Formula  Space group  Method  V/N [Å3/atom]
Sc2Mg3Zn3  Pm  r2SCAN  18.9
Rb3NpS4  P2/c  r2SCAN+rVV10  30.9
FeCoRh  I4mm  r2SCAN  12.5
Ba7Au2In2  Cmmm  r2SCAN  44.0
C13H10BrNO2  P-1  r2SCAN+rVV10  10.2
Sc6OsZn5  Cmmm  r2SCAN  18.1
Cm(OH)3  P63/m  r2SCAN  9.4
GaGeSbSe  P3m1  r2SCAN+rVV10  27.3